- K8TaMo7O24 [P4/mmm]: r2SCAN meta-GGA share of sunlight that a flat surface absorbs 41 %, transmittance of daylight through a film 10 nm thick 97 %, plasmonic quality −ε1/ε2 at 633 nm 2.15, reflectance at 633 nm 64 %, contrast of the reflectance between polarisations at 633 nm 10 points, mean ε2 of the transitions between bands from 800 to 2500 nm 6.3
- monoclinic Pt₂ThSe₄ [Cc, #9]: r²SCAN+rVV10 formation energy -1.05 eV per atom
- orthorhombic NaPtRhO₄ [Pmmn, #59]: r2SCAN meta-GGA computed least direct gap 1.56 eV
- orthorhombic GdFeNi₂Cu₂ [Cmmm, #65], (221) facet: r2SCAN meta-GGA work function 3.90 eV
- pyrite FeS₂: r2SCAN meta-GGA density 5.05 g/cm³, energy above competing phases 11 meV/atom, cohesive energy 4.03 eV/atom [experiment: density 5.018 g/cm³ (pyrite, 298 K, specific gravity, natural mineral), cohesive energy 1152.1 kJ/mol (298.15 K, atomisation enthalpy at 298 K)]
- monoclinic Ni₄VO₄(PO₄)F₂ [P2₁/c, #14], temperature: 300: r²SCAN+U share of the heat-carrying phonons' scattering that is by four-phonon collisions at 300 K by the Boltzmann equation in r2SCAN+U 8.5 %, free path beyond which half of the heat is carried at 300 K by the Boltzmann equation in r2SCAN+U 21.2 nm
- orthorhombic RuS₂ [Pnnm, #58]: r2SCAN meta-GGA (remark: with a line 86% as strong at 334 cm⁻¹) strongest infrared line 368 cm⁻¹
- orthorhombic K₂CdSiO₄ [Pca2₁, #29]: r²SCAN+rVV10 net magnetic moment 0.00 μB per atom
- cubic PbRe₄O₁₂ [Im-3m, #229]: phonons alone in r²SCAN, at 300 K mean free path of electrons at 300 K in r2SCAN 17.4 nm
- monoclinic Li₅Mn₄Ga₅CrTe₁₅ [Cm, #8]: r2SCAN meta-GGA volume 30.3 Å³ per atom
- PbGa2O5 [C2/c], wavelength: 355, thickness: 2000, diameter: 80, bias: 5, gap: HSE06, bands: hse06: a photodiode's simulation (drift-diffusion, with HSE06's gap and carriers and r²SCAN's spectrum) photodiode bandwidth 6.69 GHz, quantum efficiency at 355 nm 100 %, bandwidth-efficiency product 6.69 GHz, saturation current density 862.2 A/cm²
- orthorhombic HoCo₂CuB₂ [Cmmm, #65]: r2SCAN meta-GGA formation energy -0.30 eV per atom
- GaSi4As [P212121]: r²SCANh volume 21.6 Å³ per atom
- rhombohedral HfTi₂Nb₄Mo [R-3m, #166]: GGA-PBEsol shear modulus 38 GPa, Young's modulus 106 GPa
- Nb2V4O9 [Pbcn]: r²SCAN+U largest atomic moment 2.06 μB, magnetisation 0.00 T, lead of parallel spins over the best other order -240 meV per magnetic atom
- Ag2ZnO2 [P41212]: r2SCAN meta-GGA density 7.36 g/cm³, energy above competing phases 12 meV/atom, cohesive energy 3.31 eV/atom